Relaxed structures from a DFT study of the reaction SiH2I2* → SiH2I* + I* on Si-terminated tetragonal MoSi2(112) precovered with 9.7 CO per nm²

They can include metastable forms and reference structures, such as a clean host or a free molecule. Learned potentials proposed many of the starting structures, and made any amorphous part.

A slab (C12Mo24O12Si60), relaxed in rev-vdW-DF2 with the first 48 atoms held:
108
Lattice="12.8556 0 0 -3.222 9.6417 0 0 0 27.5" pbc="T T F"
Si 3.178 3.18 6
Si 9.606 3.18 6
Si -0.039 6.394 6
Si 6.389 6.394 6
Si 3.172 9.608 6
Si 9.6 9.608 6
Si 5.609 2.397 6.673
Si 12.036 2.397 6.673
Si 2.392 5.611 6.673
Si 8.82 5.611 6.673
Si -0.825 8.825 6.673
Si 5.603 8.825 6.673
Mo 1.581 1.583 7.321
Mo 8.009 1.583 7.321
Mo 4.793 4.797 7.321
Mo 11.22 4.797 7.321
Mo 1.576 8.011 7.321
Mo 8.004 8.011 7.321
Si 3.982 0.769 7.968
Si 10.41 0.769 7.968
Si 0.765 3.983 7.968
Si 7.193 3.983 7.968
Si 3.977 7.197 7.968
Si 10.404 7.197 7.968
Si 3.196 3.199 8.641
Si 9.624 3.199 8.641
Si -0.02 6.413 8.641
Si 6.407 6.413 8.641
Si 3.191 9.627 8.641
Si 9.619 9.627 8.641
Mo 5.597 2.385 9.289
Mo 12.024 2.385 9.289
Mo 2.38 5.599 9.289
Mo 8.808 5.599 9.289
Mo -0.836 8.813 9.289
Mo 5.591 8.813 9.289
Si 1.57 1.571 9.937
Si 7.997 1.571 9.937
Si 4.781 4.785 9.937
Si 11.209 4.785 9.937
Si 1.564 7.999 9.937
Si 7.992 7.999 9.937
Si 4 0.787 10.609
Si 10.428 0.787 10.609
Si 0.784 4.001 10.609
Si 7.212 4.001 10.609
Si 3.995 7.215 10.609
Si 10.423 7.215 10.609
Mo 3.24 3.185 11.339
Mo 9.614 3.19 11.276
Mo 6.408 6.399 11.303
Mo -0.06 6.451 11.316
Mo 3.137 9.602 11.279
Mo 9.632 9.602 11.296
Si 8.899 5.519 11.841
Si 12.022 2.402 11.898
Si 2.378 5.616 11.862
Si -0.862 8.836 11.915
Si 5.629 2.37 11.96
Si 5.537 8.791 12.069
Si 7.936 8.195 12.424
Si 11.221 4.79 12.634
Si 1.547 8.05 12.632
Si 8.064 1.548 12.692
Si 1.562 1.608 12.72
Si 4.848 4.9 12.661
Mo 10.467 0.85 13.107
Mo 0.773 4.036 13.097
Mo 7.313 3.944 13.251
Mo 3.873 7.237 13.305
Mo 10.379 7.244 13.284
Mo 3.957 0.792 13.374
Si 6.437 0.135 13.791
Si 7.763 6.352 13.795
Si 9.674 3.047 13.892
Si 3.439 3.239 13.927
Si -0.076 6.238 13.861
Si 9.444 9.591 14.024
Si 2.453 5.412 14.421
Si -0.368 2.329 14.502
C 5.279 4.128 14.453
Si -0.905 8.907 14.546
Si 6.088 2.43 14.959
Si 5.683 6.643 14.959
C 7.95 4.035 15.165
C 10.177 6.671 15.206
C 3.515 7.966 15.156
Si 7.276 9.304 15.322
C 4.143 0.773 15.387
C 11.056 3.353 15.435
C 0.104 7.486 15.412
O 5.323 5.072 15.508
C 0.684 2.42 16.118
O 8.189 4.233 16.296
C 2.546 5.272 16.278
O 10.066 6.477 16.342
O 3.288 8.202 16.288
C -1.694 9.41 16.253
C 6.382 7.775 16.362
O 10.886 3.77 16.533
O 0.451 7.184 16.52
O 4.157 0.691 16.552
C 11.044 0.523 16.855
O 1.005 2.732 17.179
O 2.648 5.16 17.414
O -1.946 9.238 17.36
O 6.42 7.628 17.554
O 11.348 0.838 17.922
